Computed values

## Sr₂CrPuO₆ (No. 2)
r2SCAN+U results
enthalpy of formation: -3.02 eV per atom

## ZrPt₄ (No. 74)
r2SCAN results
enthalpy of formation: -0.86 eV per atom

## ScMn₂Pd₉ (No. 123)
r2SCAN results
enthalpy of formation: -0.53 eV per atom

## Ca₂SeF₂ (No. 139)
r2SCAN results
enthalpy of formation: -3.41 eV per atom

## CaCu4Au8 (I4/mmm)
r2SCAN results
enthalpy of formation: -0.25 eV per atom

## HfAlSi (No. 63)
r2SCAN results
enthalpy of formation: -0.51 eV per atom

## Ba5ZnGa2 (I4/mcm)
r2SCAN results
enthalpy of formation: -0.28 eV per atom

## Sr₂Pb₂HoCu₃O₈ (No. 14)
r2SCAN+U results
enthalpy of formation: -2.01 eV per atom

## Sc₃TiPt₁₂ (No. 123)
r2SCAN results
enthalpy of formation: -1.08 eV per atom

## La3Ni2In4 (C2/m)
r2SCAN results
enthalpy of formation: -0.52 eV per atom

## Mg5Zn (Amm2)
r2SCAN results
enthalpy of formation: 0.00 eV per atom

## C₁₂H₁₆Cl₂N₂O (No. 2)
r2SCAN+rVV10 results
enthalpy of formation: -0.22 eV per atom